Task: estimate the r2SCAN result for Ti4ON3 (Pm-3m).
Answer: net magnetic moment μ 0.0 μB/atom

Q: What does r2SCAN give for MgAu3 (P6_3/mmc)?
A: The electrical resistivity due to phonon scattering at 300 K in the direction of highest conductivity, calculated with r²SCAN is 5.70 μΩ·cm, the r2SCAN electrical resistivity anisotropy ratio (max/min) is 1.45, the r2SCAN electron-phonon resistivity at 77 K in the Ziman approximation is 1.57 μΩ·cm, the temperature coefficient of resistivity (TCR) due to electron-phonon scattering at 300 K, calculated with r2SCAN is 0.343 % per K, the Drude relaxation time at 300 K (r2SCAN) is 12.3 fs and the plasma energy ħω_p (r2SCAN) is 7.43 eV.

Q: What does r2SCAN give for LiNb3P4 (R3m)?
A: The formation energy is -0.9 eV atom⁻¹.

Task: estimate the r2SCAN result for ScV2Ga4 (I4/mmm).
Answer: mean atomic volume 15 Å³ per atom